crystal, space group, case, theory, remark, result
AuMn₂Zn, #123, +1.5% axial strain in the [110] direction, PBE, not the ground state, cell parameter a 3.206 Å; length of lattice vector c 6.017 Å; density 9.998 g/cm3; ⟨d_NN⟩ 2.693 Å; minimum first-shell distance around Au 2.754 Å; longest center-to-vertex distance in the Au coordination polyhedron 3.206 Å
Ga6PAs5, P3m1, -, GFN1-xTB (tight binding), -, volume 24 A^3/atom
GaN₄ScY₂, #139, -, SevenNet-l3i5 (machine-learned potential), -, ΔE_f -1.2 eV per atom
Ti2WGe6, C222, +3% biaxial strain in the (001) plane, r2SCAN+rVV10, -, density of states within about 0.2 eV of the Fermi energy 0.298 states/eV per atom